DFT results

* an O vacancy with added H near the interface of SiO2 on Si0.75Ge0.25(001) strained to Si, 0.4 Å into the amorphous SiO2 from interface 1: r2SCAN meta-GGA (remark: one site in one model; one charge is only metastable; its rebonding leaves an atom further out short of a bond; its depth differs with its charge; the same calculation in HSE06 missed its lab check) energy of the 0/-1 transition level relative to the valence-band edge of Si0.75Ge0.25 0.69 eV
* Ti_Si–H complex near the interface of HfO2/SiO2 on Si0.75Ge0.25(001) strained to Si, 3.2 Å below interface 1 on the Si0.75Ge0.25 side, top SiO2/Si0.75Ge0.25(001) interface: TASK (remark: one site in one model; the passivant doesn't stay bonded at the defect; includes a wider rearrangement of the stack; not checked against measurements) energy of the +1/0 transition level relative to the valence-band edge of Si0.75Ge0.25 0.23 eV, energy of the +1/-1 transition level relative to the valence-band edge of Si0.75Ge0.25 0.19 eV, energy of the 0/-1 transition level relative to the valence-band edge of Si0.75Ge0.25 0.16 eV